Simulation summary

Ta4N5 in I4/m, O trapped at a vacancy of N, the lowest of the inequivalent N sites, O next to 5 Ta and 1 N by r²SCAN (remark: not checked against measurements) => interstitial O–vacancy binding energy without zero-point correction (positive = attractive) 4.81 eV, Eb of interstitial O to the vacancy (with ZPE, Eb > 0 for attraction) 4.85 eV